Calculated properties

1. amorphous-phase In$_{2}$O$_{3}$, reaction In-O + HCl → In-Cl + H-O of one molecule with one In-O bond, at one 2.02 Å In–O bond chosen for a low-energy product, with the attacked In bonded to 5 O and the leaving O bonded to 3 In at 91° and 119° to the bond, in the product: r2SCAN+rVV10 (remark: a learned potential made the glass; other bonds change too; the molecule falls apart with no barrier; the attacked bond doesn't fully break) In···O separation of the attacked centre and the leaving atom 2.23 Å, distance between the attacked In and the Cl of the molecule 2.78 Å, distance between the attacking molecule's chlorine and the transferring hydrogen 3.52 Å, O(leaving)–H(transferred) distance 1.00 Å